Crystal & System & Functional & Remark & ¹⁷O quadrupolar coupling constant C_Q [MHz] \\
\hline
amorphous InGaZnO4 & O atom (bonded to 2 In and 1 Ga at 1.83 to 2.25 Å), pristine, quenched model 3 & LAK on r2SCAN geometries & such values missed their lab check; a learned potential made the glass & 2.94 \\